{"formula": "zinc blende AsGa", "sg": "F-43m", "case": "Ti_{Ga} center", "xc": "r²SCAN with HSE06 band edges", "remark": "this method missed its lab check", "highest stable charge state [e]": 1, "lowest stable charge state [e]": -1}